DFT results

Q: What does hybrid DFT (HSE06) give for Sb substituting for Pb (site 3 of 6) in Pb6SnSe4Te3 in Cm (1 in 18)?
A: The calculated widest band gap in the vicinity of the Fermi level is 0.522 eV and the calculated E_LUMO − E_HOMO is 0.000 eV.

Q: What does DFT (LDA) give for a neutral vacancy on the chlorine sublattice (site 1 of 2) in KNa2YCl6 in R3, rhombohedral (cell size N_atoms = 30)?
A: The calculated widest band gap in the vicinity of the Fermi level is 3.853 eV and the calculated E_LUMO − E_HOMO is 0.246 eV.